DFT results

compound  case  method  remark  thermochemical threshold energy at 0 K [eV]
the gas-phase dissociative electron attachment e⁻ + Mo(NtBu)2H2 → Mo(NtBu)H2 + NtBu⁻  -  ωB97M-V//ωB97X-D3(BJ)  not checked against measurements; the double hybrid and the other functionals disagree  4.60
gas-phase dissociative electron attachment e⁻ + Zr(NMe2)(OH)2 → Zr(NMe2)(OH)⁻ + OH  -  B2GP-PLYP-D3(BJ)//ωB97X-D3(BJ)  not checked against measurements; spin-contaminated  5.31
the gas-phase dissociative ionization e⁻ + MoH2Cl → MoHCl⁺ (rearranged) + H + 2 e⁻  -  B2GP-PLYP-D3(BJ)//ωB97X-D3(BJ)  not checked against measurements  10.48
gas-phase dissociative electron attachment e⁻ + GeMe3(NCO) → GeMe3⁻ + NCO  -  ωB97M-V//ωB97X-D3(BJ)  not checked against measurements  3.30
gas-phase ion-pair formation e⁻ + GaMe(nPr) → Ga(nPr)⁺ + CH3⁻ + e⁻  -  ωB97M-V//ωB97X-D3(BJ)  not checked against measurements  8.65
the gas-phase ion-pair formation e⁻ + CoI(CO) → CoI⁻ + CO⁺ + e⁻  -  ωB97M-V//ωB97X-D3(BJ)  not checked against measurements; a ground state's spin is unsure  14.31
gas-phase dissociative ionization e⁻ + Ta(NtBu)H → Ta(NtBu)⁺ + H + 2 e⁻  -  PBE0-D3(BJ)//ωB97X-D3(BJ)  not checked against measurements; a ground state's spin is unsure; lacks the spin-orbit correction  9.35
F⁺ fragment ion production via e⁻ + CH₂FO → HCHO + F⁺ + 2e⁻ in the gas phase  parent molecule: fluoromethoxy radical  CCSD(T)//ωB97X-D3(BJ)  not checked against measurements  19.07
gas-phase ion-pair formation e⁻ + SiMe3(dmp) → SiMe2(dmp)⁺ + CH3⁻ + e⁻  dmp: 3-dimethylaminopropyl  B2GP-PLYP-D3(BJ)//ωB97X-D3(BJ)  not checked against measurements  7.43
the gas-phase ion-pair formation e⁻ + CoF2(NH2) → CoF(NH2)⁺ + F⁻ + e⁻  -  B2GP-PLYP-D3(BJ)//ωB97X-D3(BJ)  not checked against measurements; a ground state's spin is unsure  9.18
the gas-phase dissociative electron attachment e⁻ + WF5(SH) → WF5⁻ + SH  -  r2SCAN-D4//ωB97X-D3(BJ)  not checked against measurements  0.54
electron ionization of gaseous MoCl(CO) with neutral loss of MoCl to leave CO⁺ and 2 free electrons  -  PBE0-D3(BJ)//ωB97X-D3(BJ)  not checked against measurements  15.55
the gas-phase dissociative ionization e⁻ + PtMe2(cod) → PtMe(cod)⁺ + CH3 + 2 e⁻  cod: 1,5-cyclooctadiene  PBE0-D3(BJ)//ωB97X-D3(BJ)  not checked against measurements  8.84
Cl⁺ fragment ion production via e⁻ + IrFCl₃ → IrFCl₂ + Cl⁺ + 2e⁻ in the gas phase  -  CCSD(T)//ωB97X-D3(BJ)  not checked against measurements  15.24
reaction ZnCl₂(CO)(g) + e⁻ → ZnCl(CO)⁺(g) + Cl⁻(g) + e⁻  -  PBE0-D3(BJ)//ωB97X-D3(BJ)  not checked against measurements  8.04
the gas-phase dissociative electron attachment e⁻ + ZrCl3(OiPr) → ZrCl3 + OiPr⁻  -  ωB97M-V//ωB97X-D3(BJ)  not checked against measurements  3.34